Computed values

RPBE run on Mo on the Si sublattice at the Σ5 (310)[001] symmetric tilt GB of NiSi2 with the fluorite structure, 1 solute atom per 0.92 nm² (remark: not checked against measurements; the solute relaxes over 1 Å off that site) finished: segregation energy from its most stable form, off the lattice sites beside an empty Si site, in bulk NiSi2 (negative if bound) (most stable site) = -0.62 eV